Computed values

Within r2SCAN ΔSCF, a Mg dopant on an In site neighboring a Sn dopant on an In site (Mg_In–Sn_In) in cubic indium phosphide (F-43m) (charge 0, atom: P with 1 Sn at 2.50 Å, 1 Mg at 2.55 Å and 2 In at 2.58 Å, 2.5 Å from the defect) (remark: such values missed their lab check, which had only other elements; one k-point can split like atoms by about 0.3 eV) is found to have a P 2p XPS chemical shift relative to the defect-free host of 0.06 eV, an initial-state contribution to the P 2p core-level shift relative to the perfect crystal of -0.01 eV and a final-state contribution to the P 2p core-level shift relative to the perfect crystal of 0.07 eV.
Pd on Ga's site in zinc-blende GaP (F-43m) (charge -3, atom: P with 3 Ga at 2.30 Å and 1 Pd at 2.31 Å, 2.3 Å from the defect) was studied in PBEsol ΔSCF on r2SCAN geometries (remark: such values missed their lab check, which had only other elements; one k-point can split like atoms by about 0.3 eV), where its P 2p XPS chemical shift relative to the defect-free host equals -1.24 eV.